First-principles data

HISS gives Ag in an interstitial position (Ag_i) in baddeleyite-type hafnium oxide (net spin 1 μB at charge 0 and 0 μB at charge -1) (remark: one charge is never the lowest (negative U); one vibration describes it poorly; such values missed their lab check) a dimensionless Huang–Rhys coupling constant S for the defect relaxing in charge state 0 from its charge -1 geometry of 60, a 1D effective phonon energy ħΩ, charge 0, 0/-1 CCD of 23 meV, a dimensionless Huang–Rhys coupling constant S for the defect relaxing in charge state -1 from its charge 0 geometry of 43 and a 1D effective phonon energy ħΩ, charge -1, 0/-1 CCD of 21 meV.
HISS predicts that Fe in an interstitial position (Fe_i) in beta-silicon nitride (net spin 3 μB at charge -1 and 2 μB at charge -2, in a metastable form at charge -1) (remark: a lower electronic state was found; one vibration describes it poorly; such values missed their lab check) has a dimensionless Huang–Rhys coupling constant S for the defect relaxing in charge state -1 from its charge -2 geometry of 67, a 1D effective phonon energy ħΩ, charge -1, -1/-2 CCD of 20 meV, a dimensionless Huang–Rhys coupling constant S for the defect relaxing in charge state -2 from its charge -1 geometry of 40 and a 1D effective phonon energy ħΩ, charge -2, -1/-2 CCD of 25 meV.
DD-r2SCAN gives F substituting for O (F_O) in α-quartz silica (net spin 0 μB at charge +1 and 1 μB at charge 0) (remark: one charge is never the lowest (negative U); one vibration describes it poorly; such values missed their lab check) a dimensionless Huang–Rhys coupling constant S for the defect relaxing in charge state +1 from its charge 0 geometry of 55, a 1D effective phonon energy ħΩ, charge +1, +1/0 CCD of 59 meV, a 1D effective phonon energy ħΩ, charge 0, +1/0 CCD of 44 meV and a PL band width W(0 K) for hole capture by the 0 state of 0.69 eV.
HISS gives Br substituting for O (Br_O) in corundum (alumina) (net spin 0 μB at charge +1 and 1 μB at charge 0) (remark: one charge is never the lowest (negative U); one vibration describes it poorly; from an extrapolated curve; such values missed their lab check) a dimensionless Huang–Rhys coupling constant S for the defect relaxing in charge state 0 from its charge +1 geometry of 74.